RPBE//rev-vdW-DF2 predicts that MoO2F* dissociation to MoO2* + F* on O/Mo(110) with 10.7 O atoms/nm² (1.12 nm² cell) (remark: the layer has a lower arrangement that the search missed; the barrier may be too high, as the path starts above the reactants' lowest state; the surface itself rearranges; the layer rearranges into a higher form than its reference, and a lower one may exist) has an energy of the transition state less that on the clean surface, both relative to the gas of 3.18 eV.